## Al substituting for Ni at the coincidence interface of Si-terminated NiSi2(111) with O-terminated α-quartz SiO2(0001), solute on an Ni site, 2.3 Å from the interface, 0.88 nm²/solute, 7:4 matched surface cells, rotated 19.1°, SiO2 strained by 2.4%/2.4%
DFT-r2SCAN results
remark: not checked against measurements; an idealized interface, with no sites tried inside the SiO2; the partner has distorted
impurity segregation energy with respect to a substitutional lattice site in bulk NiSi2 (negative if bound): -0.66 eV

## As in place of Si at the coincident-lattice interface between the Si-terminated (111) face of NiSi2 and the Ti-terminated (111) face of TiN, solute on an Si site, 1.0 Å from the interface, 0.88 nm²/solute, 7:12 matched surface cells, rotated 10.9°, TiN strained by -2.8%/-2.8%
DFT-r2SCAN results
remark: not checked against measurements; an idealized interface, with no sites tried inside the TiN
impurity segregation energy with respect to a substitutional lattice site in bulk NiSi2 (negative if bound): -0.26 eV

## Mo substituting for Ni at the Σ5 (310)[001] symmetric tilt grain boundary in fluorite NiSi2, substituting on the most compressed Ni site, one solute atom per 0.92 nm²
DFT-r2SCAN results
remark: not checked against measurements
impurity segregation energy with respect to a substitutional lattice site in bulk NiSi2 (negative if bound): 1.09 eV

## arsenic substituted for silicon at the coincidence interface between silicon-terminated NiSi2(111) and tantalum-terminated WC-structured TaN(0001), solute on the most compressed Si site, one per 0.88 nm², 7:12 cell match, 10.9° rotation, TaN strain -1% and -1%
DFT-r2SCAN results
remark: not checked against measurements; an idealized interface, with no sites tried inside the TaN
impurity segregation energy with respect to a substitutional lattice site in bulk NiSi2 (negative if bound): 0.20 eV